Computed values

Within optB88-vdW//rev-vdW-DF2, the reaction Ir(cod)(Cp)* + H* → Ir(cod)* + CpH* on Ir(211) (cod: 1,5-cyclooctadiene) (remark: this method puts whole depositions too far uphill; an adsorbate's ring lies on the surface, and has nearly left its metal) is found to have a reaction energy E_rxn, non-interacting separate adsorbates of -1.58 eV. Within HSE06-D3(BJ)//r2SCAN+rVV10, the etch step *OH + *OH → *O + H2O(g) (H2O forming from OH and a neighbouring OH; once the site has reacted with 2 HCl) on bare (1-102)-oriented α-Al2O3 surface (1.22 nm² cell) (remark: not checked against measurements; the initial surface may have a lower form) is found to have an energy change on reaction to the separated products of 3.93 eV and a reaction energy, products adsorbed (before desorption) of 1.47 eV. Within r2SCAN+rVV10//rev-vdW-DF2, the elementary step Rh(CO)2* → Rh(CO)* + CO* over the Al/Rh termination of RhAl(110) after deposition of 11.9 Al atoms per nm² (1.01 nm² cell) (remark: this method puts whole depositions too far uphill; the surface itself rearranges) is found to have a reaction energy E_rxn, non-interacting separate adsorbates of -0.69 eV. The reaction I* + H* → HI(g) (recombinative desorption) at an adatom and the nearest rest atom (Ge-I and Sn-H) on otherwise clean Ge(111)-2×2 with adatoms (1.66 nm² cell) was studied in rev-vdW-DF2//r2SCAN+rVV10 (remark: not checked against measurements), where its reaction energy including product desorption equals 1.01 eV, its energy change of reaction up to the adsorbed products equals 0.70 eV and its desorption energy of the gas-phase product equals 0.31 eV. The reaction AlCl3(g) + NH2* → NH(AlCl2)* + HCl(g) (exchange with a surface group; the two bonds swap partners) at a surface In atom on otherwise clean InN(10-10) (a neighbouring N bears H, 1.61 nm² cell) was studied in rev-vdW-DF2//r2SCAN+rVV10 (remark: not checked against measurements; other bonds change too; the surface rearranged as it relaxed), where its reaction energy from separated reactants to separated products equals -1.30 eV, its E_rxn with the gaseous product still adsorbed, relative to the separated reactants equals -2.10 eV and its desorption energy of the gas-phase product equals 0.80 eV. The reaction Si-N + HBr → Si-Br + H-N of one molecule with one Si-N bond in amorphous SiBCN with 8 at.% H (Si28B24N54C8H10 model) (at one 1.67 Å bond picked as typical, with the attacked Si bonded to 3 N and 1 C, and the leaving N to 3 Si at angles of 124° and 140° to the bond) was studied in rev-vdW-DF2 on r2SCAN+rVV10 geometries (remark: the same calculation in r2SCAN+rVV10 missed its lab check on reaction energies; the glass is a bond-switching model; other bonds change too; this glass's gap and easiest reactions may be those of defects; the attacked bond doesn't fully break), where its reaction energy ΔE referenced to the isolated molecule and the bare glass, negative if favorable equals 4.63 eV. the reaction HCOOH* → CHOH* + O* on Ru(0001) precovered with 2.9 tmm per nm² (1.02 nm² cell, tmm: trimethylenemethane) was studied in RPBE//rev-vdW-DF2 (remark: not checked against measurements; an adsorbed state may be short-lived), where its reaction energy E_rxn, non-interacting separate adsorbates equals -0.04 eV. Within rev-vdW-DF2, conversion of the ring species cyclo[CCCH2CHCCHCH2CH]* to cyclo[CCCHCH2CHCCHCH]* with release of H* onto Pt(111) (remark: not checked against measurements) is found to have a reaction energy E_rxn, non-interacting separate adsorbates of 0.11 eV.